Calculated properties

Formula, Symmetry, Functional, Result
hexagonal Al3CuIr2Sc3, "P-62m, no. 189", r2SCAN, mean Bader basin volume (Sc) 10.6 Å³; mean Bader basin volume (Ir) 31.4 Å³; mean Bader basin volume (Cu) 25.9 Å³; mean Bader basin volume (Al) 10.1 Å³
monoclinic N6Ta3Y, "P21/m, no. 11", r2SCAN, mean Bader basin volume (Y) 12.2 Å³; mean Bader basin volume (Ta) 9.6 Å³; mean Bader basin volume (N) 12.1 Å³
La2GdSbO7, Imma, r2SCAN, mean Bader basin volume (La) 18.6 Å³; mean Bader basin volume (Gd) 14.7 Å³; mean Bader basin volume (Sb) 9.2 Å³; mean Bader basin volume (O) 14.6 Å³
orthorhombic C4H2O3, "P212121, no. 19", r²SCAN+rVV10, mean Bader basin volume (C) 8.5 Å³; mean Bader basin volume (H) 5.6 Å³; mean Bader basin volume (O) 17.2 Å³
orthorhombic CuGa4PtSr2, "Amm2, no. 38", r2SCAN, mean Bader basin volume (Sr) 19.8 Å³; mean Bader basin volume (Pt) 26.0 Å³; mean Bader basin volume (Cu) 17.6 Å³; mean Bader basin volume (Ga) 21.7 Å³
monoclinic C5H3BrN2S, "P21/c, no. 14", r²SCAN+rVV10, mean Bader basin volume (C) 9.3 Å³; mean Bader basin volume (H) 4.6 Å³; mean Bader basin volume (N) 15.9 Å³; mean Bader basin volume (S) 25.7 Å³; mean Bader basin volume (Br) 33.1 Å³
monoclinic HfSe4Ti, "C2/m, no. 12", r²SCAN+rVV10, mean Bader basin volume (Hf) 12.8 Å³; mean Bader basin volume (Ti) 9.7 Å³; mean Bader basin volume (Se) 29.9 Å³
rhombohedral InRh4Sc3, "R-3m, no. 166", r2SCAN, mean Bader basin volume (Sc) 9.9 Å³; mean Bader basin volume (Rh) 21.3 Å³; mean Bader basin volume (In) 16.3 Å³